* Mg2TaN3, (100)-oriented film, thickness ≈ 10 Å, indexed as {11-20} in the underlying hexagonal cell, Zn substituted for the outermost Mg: PBEsol IP 5.94 eV
* Pb3Sn2S2Te3 in Cm, (010) surface, 6.5 Å film: HISS+SOC calculated energy gap 0.59 eV
* orthorhombic AcScO3 in No. 74, strontium incorporated on the actinium sublattice, on 1 of 8 sublattice sites: PBEsol substitutional energy 3.45 eV
* triclinic RbCl3 in No. 2: r2SCAN volume 39.6 Å3/atom
* rhombohedral CsTmS2 in No. 166: SevenNet-0 (machine-learned potential) volume 28.7 Å3/atom
* orthorhombic GaSeF in No. 58, two-dimensional crystal, layer count 2: r2SCAN+D3(BJ) cleavage energy 0.40 J m-2
* triclinic W2Ru3Pt in No. 1: HSE06 volume 14.5 Å3/atom
* tetragonal TbNi2Ge2 in No. 139: HSE06 total magnetic moment per atom 1.23 Bohr magnetons per atom
* Ru5NiIr5Co in Imm2: PET-OMat-S (machine-learned potential) transverse sound velocity vt of the polycrystalline aggregate 3.324 km s⁻¹, elastic-constant Debye temperature TD 458.8 K
* orthorhombic ZrTi2MoGe8 in No. 21: vdW-DF3-opt1 volume 16.1 Å3/atom
* trigonal Ga8TeSe6S in No. 156, neutral vacant selenium site (site 5 of 6), 48-atom simulation cell, with respect to the elemental phases: HSE06+D3(BJ) (remark: doubtful: it includes the strain energy of another functional's geometry) E_f 3.49 eV
* Ba4Hf3TiO12 in Amm2, neutral O vacancy (site 1 of 5), 40-atom cell: HSE06 calculated width of the largest electronic gap close to EF 2.521 eV, calculated energy of the lowest unoccupied state relative to the highest occupied state 0.000 eV, maximum site-projected spin moment 0.000 μB